Simulation summary

When ErZrBi (P4/nmm) is calculated with PET-OMat-S (machine-learned potential) (remark: without LO-TO splitting), the highest zone-center phonon frequency is 198 cm-1.
We ran Stillinger-Weber (force field) on Cd2 Se2 Te1 Zn1 (I-4m2) (remark: without LO-TO splitting) and found that its highest zone-center phonon frequency is 303 cm-1.
When Al1 Co1 Ir1 Ti1 (P4222) is calculated with DFT (PBEsol) (remark: without LO-TO splitting), the highest zone-center phonon frequency is 392 cm-1.
We ran PET-MAD-S 1.6 (machine-learned potential) on Au1 Ca2 P1 (Cmcm) (remark: without LO-TO splitting) and found that its highest zone-center phonon frequency is 318 cm-1.
When ordered In0.75Ga0.25As0.75Sb0.25 (Amm2) is calculated with DFT (PBEsol) (remark: without LO-TO splitting), the highest zone-center phonon frequency is 231 cm-1.
We ran MACE-MPA-0 (machine-learned potential) on Ba1 Nb1 O6 Sc1 Sr1 (R3) (remark: without LO-TO splitting) and found that its highest zone-center phonon frequency is 766 cm-1.
We ran DFT (PBEsol) on Be1 Ga2 N4 Si1 (I-42m) (remark: without LO-TO splitting) and found that its highest zone-center phonon frequency is 782 cm-1.
We ran Stillinger-Weber (force field) on Hg3ZnTe4 (Amm2) (remark: without LO-TO splitting) and found that its highest zone-center phonon frequency is 254 cm-1.
We ran PET-OMat-S (machine-learned potential) on W2AuSe4 (Fd-3m) (remark: without LO-TO splitting) and found that its highest zone-center phonon frequency is 245 cm-1.
When Al6N5Sb (R3) is calculated with vdW-DF2 (remark: without LO-TO splitting), the highest zone-center phonon frequency is 625 cm-1.
When H6 Pb1 Sr1 (R-3) is calculated with DFT-LDA (remark: doubtful; without LO-TO splitting), the highest zone-center phonon frequency is 1268 cm-1.
When Ce1 Cr1 Ru1 (Imma) is calculated with PET-OMat-S (machine-learned potential) (remark: not the ground state; without LO-TO splitting), the highest zone-center phonon frequency is 234 cm-1.